Computed values

Q: What does optB88-vdW//rev-vdW-DF2 give for the reaction Rh(MeCp)(chd)* → Rh(chd)* + (MeCp)* on Rh(100) (chd: 1,3-cyclohexadiene) (remark: the same calculation in rev-vdW-DF2 missed its lab check; an adsorbed state has a lower form, perhaps behind a barrier; the path may rise further; only an estimate, as no saddle converged)?
A: The ETS − EIS, with the adsorbed reactant as initial state is 0.18 eV.

Task: estimate the RPBE//rev-vdW-DF2 result for the reaction IrCp(CO)2* → Ir(cyclo[CCHCHCHCH])(CO)2* + H* on Ir(100) (remark: an adsorbate's ring lies on the surface, and has nearly left its metal; it probably has a faster way to split).
Answer: ETS − EIS, with the adsorbed reactant as initial state 0.70 eV

Q: What does r2SCAN+rVV10//rev-vdW-DF2 give for the reaction Ru(CH2CHCHCH2)(CO)3* → Ru(CO)3* + CH2CHCHCH2* on Ru(0001) precovered with 7.5 CO per nm² (1.59 nm² cell) (remark: the same calculation in rev-vdW-DF2 missed its lab check on clean surfaces' barriers; the saddle has no imaginary mode on a rigid slab)?
A: The ETS − EIS, with the adsorbed reactant as initial state is 1.37 eV and the transition-state energy relative to the gas-phase reactant is -2.37 eV.

Task: estimate the optB88-vdW//rev-vdW-DF2 result for the reaction Hf(CH3O)(MeCp)(CH3)* → Hf(MeCp)(CH3)* + CH3O* on Hf/N-terminated HfN(100) (remark: the same calculation in rev-vdW-DF2 missed its lab check).
Answer: ETS − EIS, with the adsorbed reactant as initial state 1.15 eV

Q: What does r2SCAN+rVV10//rev-vdW-DF2 give for the reaction cyclo[C(CH3)(NCH3)N(CH3)Si]* → SiC(CH3)(NCH3)2* on Ni/Si-terminated NiSi(010) (axes b < a < c) (remark: the same calculation in rev-vdW-DF2 missed its lab check; a bond is so stretched that an adsorbate may be little more than its pieces; the barrier may be far too high, as the path may not begin at the reactant's lowest pose)?
A: The ETS − EIS, with the adsorbed reactant as initial state is 0.63 eV.

Task: estimate the RPBE//rev-vdW-DF2 result for Si3H8(a) → SiH3SiHSiH3(a) + H(a) on Si-terminated Mo3Si(110) predosed to a coverage of 5.9 I atoms/nm² (simulation cell of 1.35 nm² in the surface plane) (remark: it may split as it lands; the layer rearranges into a higher form than its reference, and a lower one may exist; the reactant is unbound in this method, so this means little).
Answer: ETS − EIS, with the adsorbed reactant as initial state 2.13 eV

Task: estimate the optB88-vdW//rev-vdW-DF2 result for the reaction Cu(dmap)2* → Cu(CH3N(CH2)CH2CH(CH3)O)(dmap)* + H* on Al/Cu-terminated θ-CuAl2(101) (dmap: 1-dimethylamino-2-propoxide) (remark: the same calculation in rev-vdW-DF2 missed its lab check; a bond is so stretched that an adsorbate may be little more than its pieces; it probably has a faster way to split).
Answer: ETS − EIS, with the adsorbed reactant as initial state 2.09 eV

Q: What does optB88-vdW//rev-vdW-DF2 give for the reaction Zr(CH3)(Cp)* → Zr(Cp)* + CH3* on Al-terminated D023-ZrAl3(110) (remark: the same calculation in rev-vdW-DF2 missed its lab check)?
A: The ETS − EIS, with the adsorbed reactant as initial state is 0.44 eV.

Q: What does RPBE//rev-vdW-DF2 give for the dissociation CH3CH2I* → CH2CH2I* + H* on the Mo(110) surface precovered with 1.1 toluene molecules per nm² (simulation cell of 1.75 nm² in the surface plane) (remark: the path may rise further; only an estimate, as no saddle converged; further bonds break past the saddle; the top lies below the separated reactants or products)?
A: The ETS − EIS, with the adsorbed reactant as initial state is 0.36 eV.

Task: estimate the optB88-vdW//rev-vdW-DF2 result for the elementary step *C2H6 → *C2H5 + *H on the Si/Ti-terminated (131) facet of TiSi2 (C54 structure, a < b < c) (remark: the same calculation in rev-vdW-DF2 missed its lab check; the barrier may be too low, as DFT didn't follow the whole path).
Answer: ETS − EIS, with the adsorbed reactant as initial state 0.92 eV and transition-state energy relative to the gas-phase reactant 0.30 eV

Q: What does optB88-vdW//rev-vdW-DF2 give for the reaction Al(CH3)2Cl* → Al(CH3)Cl* + CH3* on Al/Ir-terminated IrAl(110) precovered with 9.8 F per nm² (1.02 nm² cell) (remark: the same calculation in rev-vdW-DF2 missed its lab check on clean surfaces' barriers; the surface itself rearranges; the layer rearranges into a higher form than its reference, and a lower one may exist; an adsorbed state may be short-lived; it may split as it lands; the layer has a lower arrangement that the search missed; the barrier may be too high, as the path starts above the reactants' lowest state; the saddle has no imaginary mode on a rigid slab; the search may have missed a lower arrangement of the layer; may include a further rebuilding of the surface; an earlier saddle may be higher; further bonds break past the saddle)?
A: The ETS − EIS, with the adsorbed reactant as initial state is 0.47 eV.

Task: estimate the RPBE//rev-vdW-DF2 result for SiHCl3* dissociation to SiHCl2* + Cl* on the Co/Si termination of CoSi(100), EtCp-precovered at 1.9 nm⁻² (simulation cell of 1.56 nm² in the surface plane) (remark: it may split as it lands; DFT didn't follow the whole path; the reactant is unbound in this method, so this means little).
Answer: ETS − EIS, with the adsorbed reactant as initial state 0.38 eV

Q: What does rev-vdW-DF2 give for the reaction Co(iPr-amd)2* → Co(CH3CH(CH3)NC(CH2)NCH(CH3)CH3)(iPr-amd)* + H* on Co/Si-terminated CoSi2(110) (iPr-amd: N,N'-diisopropylacetamidinate) (remark: this method missed its lab check; the barrier may be far too high, as the path may not begin at the reactant's lowest pose)?
A: The ETS − EIS, with the adsorbed reactant as initial state is 0.56 eV and the transition-state energy relative to the gas-phase reactant is -2.19 eV.

Task: estimate the optB88-vdW//rev-vdW-DF2 result for the reaction C2H2* → 2 CH* on Al/Cu-terminated η2-CuAl(001) (axes b < c < a) (remark: the same calculation in rev-vdW-DF2 missed its lab check).
Answer: ETS − EIS, with the adsorbed reactant as initial state 2.24 eV and transition-state energy relative to the gas-phase reactant 0.07 eV

Task: estimate the optB88-vdW//rev-vdW-DF2 result for the cyclo[C(CH3)CH2CH2CH2CH]* → cyclo[C(CH3)CH2CH2CHCH]* + H* step on ZrSi2(021) (Si termination, axes c < a < b) (remark: the same calculation in rev-vdW-DF2 missed its lab check).
Answer: ETS − EIS, with the adsorbed reactant as initial state 0.98 eV and transition-state energy relative to the gas-phase reactant -0.09 eV

Task: estimate the r2SCAN+rVV10//rev-vdW-DF2 result for the reaction Al(dmap)* → Al* + dmap* on Al-terminated NiAl(100) (dmap: 1-dimethylamino-2-propoxide) (remark: the same calculation in rev-vdW-DF2 missed its lab check; DFT didn't follow the whole path).
Answer: ETS − EIS, with the adsorbed reactant as initial state 1.31 eV